Calculated properties

formula	space group	case	theory	remark	result
Ba₂V₃O₉	P2₁	-	r²SCAN+U	-	energy above hull (E_hull) 0.0 meV/atom; mass density 4.54 g/cc
(LuₓBi₁₋ₓ)₂Sn₂O₇ (x = 0.35)	Fd3̄m	disordered solid solution	r²SCAN	The cell didn't keep the structure that is given, since the atoms of one kind of site moved 0.27 Å together, so its values are those of a distorted form	mean bond length dav(Lu–O) 2.46 Å; mean bond length dav(Bi–O) 2.57 Å
Cu₃In₃SiSe₈	P4̄	(110) facet, outermost layer Cu₂In₂Se₄, subsurface 2 Se and, on the other side, outermost layer 2 Se, subsurface CuInSi	r²SCAN+rVV10	-	surface energy γ̄ (mean of top and bottom surfaces) 0.56 J/m^2; mean tensile surface stress τ (in-plane average) 0.4 N/m
ZrSnSe3S	Pmn21	-	r²SCAN+rVV10	-	vacuum level shift ΔE_vac across the layer 0.03 eV; monolayer thickness between outermost atomic centers 3.20 Å; layer strain upon isolation from the bulk 0.0 %; stacking period per layer in the parent crystal 6.22 Å; min. interlayer contact length 3.76 Å
CoNi₃	Pmmm	(012) facet, outermost layer CoNi₃, subsurface CoNi₃	r²SCAN	-	surface energy 2.22 J/m^2
Sc₄AsS₃	I4/mmm	(101) facet, outermost layer half a plane of ScS, subsurface ScS and ScAs	r²SCAN	-	azimuthally averaged tensile surface stress 1.1 N/m
Cu2HgSiTe3S	Cm	Te vacancy, site 2a at 0.64 0 0.19	r²SCAN+rVV10 with HSE06 band edges	-	(0/-1) acceptor level above the valence band 0.57 eV; (0/-1) acceptor level below the conduction band 0.22 eV
α-quartz GeO₂	P3₁21	silicon–vacancy complex (Si_Ge–V_Ge)	HSE06	Si_Ge–v_Ge(-4) may not be converged; Si_Ge–v_Ge can rearrange into a lower defect; v_Ge(-4) may not be converged; v_Ge can rearrange into a lower defect	pair binding energy (EF at the CBM, positive if bound) -0.37 eV